We ran PBEsol on HSE06 geometries on an N vacancy (charge +3; 3.7 Å into the amorphous Si3N4 from the interface at the N face (000-1) of Al0.25Ga0.75N; nearest its centre are Si at 2.7 Å, N at 2.7 Å and N at 2.8 Å) in a stack of Si3N4 on the polar faces of Al0.25Ga0.75N (remark: atoms' shifts narrowly missed their lab check; one small model of the interface; includes a wider rearrangement of the stack; atoms move off their sites; a bond of the stack has broken) and found that its initial-state Si 2p binding-energy shift caused by the defect (one atom 2.7 Å from the defect's centre) is 0.21 eV, its initial-state N 1s binding-energy shift caused by the defect (one atom 2.7 Å from the defect's centre) is 1.91 eV, its initial-state N 1s binding-energy shift caused by the defect (one atom 2.8 Å from the defect's centre, the lower in value of 2 sorts there) is 0.86 eV, its initial-state N 1s binding-energy shift caused by the defect (one atom 2.8 Å from the defect's centre, the higher in value of 2 sorts there) is 1.05 eV, its initial-state N 1s binding-energy shift caused by the defect (one atom 3.0 Å from the defect's centre, the lower in value of 2 sorts there) is 0.76 eV and its initial-state N 1s binding-energy shift caused by the defect (one atom 3.0 Å from the defect's centre, the higher in value of 2 sorts there) is 1.81 eV. When interstitial H (charge -1; 1.4 Å into the amorphous SiO2 from the Si/SiO2 interface at the channel's upper face; nearest its centre are H at 0.0 Å, Si at 1.5 Å and O at 2.4 Å) in a stack of HfO2/SiO2/(001) Si heterostructure is calculated with PBEsol on HSE06 geometries (remark: atoms' shifts narrowly missed their lab check; one small model of the interface), the initial-state Si 2p binding-energy shift caused by the defect (one atom 3.6 Å from the defect's centre) is -0.21 eV, the initial-state Si 2p binding-energy shift caused by the defect (one atom 3.7 Å from the defect's centre) is -0.20 eV, the initial-state O 1s binding-energy shift caused by the defect (one atom 3.7 Å from the defect's centre) is -0.12 eV, the initial-state O 1s binding-energy shift caused by the defect (one atom 3.8 Å from the defect's centre) is -0.10 eV, the initial-state Si 2p binding-energy shift caused by the defect (one atom 3.8 Å from the defect's centre) is -0.23 eV and the initial-state O 1s binding-energy shift caused by the defect (one atom 3.9 Å from the defect's centre) is 0.01 eV. We ran PBEsol on HSE06 geometries on a Si dangling bond (backed by three Si, a centre of the Pb family) (charge 0; spin moment 1 μB; 1.1 Å into the Si from the interface; nearest its centre are Si at 0.0 Å, Si at 2.3 Å and Si at 2.3 Å) in a stack of SiO2 on Si(111) (remark: atoms' shifts narrowly missed their lab check; one small model of the interface) and found that its initial-state Si 2p binding-energy shift caused by the defect (mean over 2 atoms 3.8 Å from the defect's centre) is 0.00 eV, its initial-state Si 2p binding-energy shift caused by the defect (mean over 4 atoms 3.9 Å from the defect's centre) is 0.00 eV and its initial-state O 1s binding-energy shift caused by the defect (one atom 3.9 Å from the defect's centre) is -0.02 eV. When interstitial H (charge -1; 7.5 Å into the Si0.5Ge0.5 from the interface; nearest its centre are H at 0.0 Å, Si at 1.6 Å and Si at 2.3 Å) in a stack of pseudomorphic Si0.5Ge0.5 on Si(001) is calculated with PBEsol on HSE06 geometries (remark: atoms' shifts narrowly missed their lab check; one small model of the interface), the initial-state Si 2p binding-energy shift caused by the defect (mean over 2 atoms 4.4 Å from the defect's centre) is -0.23 eV and the initial-state Ge 2p binding-energy shift caused by the defect (one atom 4.5 Å from the defect's centre) is -0.17 eV. We ran PBEsol on HSE06 geometries on an N vacancy with added 2 F (charge 0; spin moment 1 μB; at the interface; nearest its centre are F at 1.2 Å, F at 1.2 Å and Si at 1.9 Å) in a stack of Si3N4 film on the Si(001) substrate (remark: atoms' shifts narrowly missed their lab check; one small model of the interface) and found that its initial-state Si 2p binding-energy shift caused by the defect (one atom 3.9 Å from the defect's centre) is 0.13 eV, its initial-state Si 2p binding-energy shift caused by the defect (one atom 4.1 Å from the defect's centre) is 0.05 eV, its initial-state N 1s binding-energy shift caused by the defect (one atom 4.6 Å from the defect's centre) is 0.07 eV and its initial-state Si 2p binding-energy shift caused by the defect (one atom 4.8 Å from the defect's centre) is -0.03 eV. We ran PBEsol on HSE06 geometries on an O vacancy (charge 0; 2.8 Å into the amorphous Si2N2O from the interface; nearest its centre are Si at 1.3 Å, Si at 1.4 Å and O at 2.3 Å) in a stack of Si2N2O film on the Si(001) substrate (remark: atoms' shifts narrowly missed their lab check; one small model of the interface) and found that its initial-state Si 2p binding-energy shift caused by the defect (one atom 1.3 Å from the defect's centre) is -0.05 eV, its initial-state Si 2p binding-energy shift caused by the defect (one atom 1.4 Å from the defect's centre) is 0.05 eV, its initial-state O 1s binding-energy shift caused by the defect (one atom 2.3 Å from the defect's centre) is 0.00 eV, its initial-state O 1s binding-energy shift caused by the defect (one atom 2.4 Å from the defect's centre) is 0.14 eV, its initial-state N 1s binding-energy shift caused by the defect (one atom 2.5 Å from the defect's centre) is 0.18 eV and its initial-state O 1s binding-energy shift caused by the defect (one atom 2.6 Å from the defect's centre) is -0.09 eV. We ran PBEsol on HSE06 geometries on a Si vacancy (charge -2; spin moment 2 μB; 3.8 Å into the 4H-SiC from the interface at the C face (000-1) of 4H-SiC; nearest its centre are C at 2.0 Å, C at 2.1 Å and C at 2.1 Å) in a stack of SiO2 on polar 4H-SiC surfaces (remark: atoms' shifts narrowly missed their lab check; one small model of the interface) and found that its initial-state Si 2p binding-energy shift caused by the defect (one atom 3.1 Å from the defect's centre, the highest in value of 3 sorts there) is -0.91 eV, its initial-state Si 2p binding-energy shift caused by the defect (one atom 3.2 Å from the defect's centre) is -1.26 eV and its initial-state C 1s binding-energy shift caused by the defect (one atom 3.6 Å from the defect's centre) is -0.77 eV. When a Si dangling bond (backed by two Si and one O) with added NH2 (charge 0; 0.4 Å into the amorphous HfO2 from the interface; nearest its centre are N at 0.3 Å, H at 1.0 Å and H at 1.1 Å) in a stack of HfO2 film on the Si(001) substrate is calculated with PBEsol on HSE06 geometries (remark: atoms' shifts narrowly missed their lab check; one small model of the interface), the initial-state Si 2p binding-energy shift caused by the defect (one atom 4.9 Å from the defect's centre) is -0.06 eV. We ran PBEsol on HSE06 geometries on interstitial H (charge +1; 8.2 Å into the Si0.75Ge0.25 from the interface; nearest its centre are H at 0.0 Å, Si at 1.6 Å and Si at 1.6 Å) in a stack of fully strained Si on Si0.75Ge0.25(001) (remark: atoms' shifts narrowly missed their lab check; one small model of the interface) and found that its initial-state Si 2p binding-energy shift caused by the defect (mean over 2 atoms 1.6 Å from the defect's centre) is 0.84 eV, its initial-state Ge 2p binding-energy shift caused by the defect (one atom 3.0 Å from the defect's centre) is 0.32 eV, its initial-state Si 2p binding-energy shift caused by the defect (one atom 3.0 Å from the defect's centre) is 0.30 eV, its initial-state Si 2p binding-energy shift caused by the defect (mean over 4 atoms 3.1 Å from the defect's centre) is 0.31 eV, its initial-state Ge 2p binding-energy shift caused by the defect (one atom 3.9 Å from the defect's centre) is 0.24 eV and its initial-state Si 2p binding-energy shift caused by the defect (mean over 4 atoms 4.0 Å from the defect's centre) is 0.26 eV. We ran PBEsol on HSE06 geometries on interstitial H (charge +1; 4.8 Å into the amorphous SiO2 from the interface; nearest its centre are H at 0.0 Å, O at 1.0 Å and O at 1.4 Å) in a stack of SiO2 on strained Si0.75Ge0.25(001) lattice-matched in plane to Si (remark: atoms' shifts narrowly missed their lab check; one small model of the interface; the alloy is an ordered stand-in) and found that its initial-state Si 2p binding-energy shift caused by the defect (one atom 2.5 Å from the defect's centre) is 1.11 eV, its initial-state O 1s binding-energy shift caused by the defect (one atom 2.7 Å from the defect's centre) is 1.09 eV, its initial-state O 1s binding-energy shift caused by the defect (one atom 2.8 Å from the defect's centre) is 0.96 eV, its initial-state O 1s binding-energy shift caused by the defect (one atom 3.0 Å from the defect's centre) is 0.81 eV, its initial-state Si 2p binding-energy shift caused by the defect (one atom 3.1 Å from the defect's centre) is 0.84 eV and its initial-state O 1s binding-energy shift caused by the defect (one atom 3.2 Å from the defect's centre) is 1.02 eV.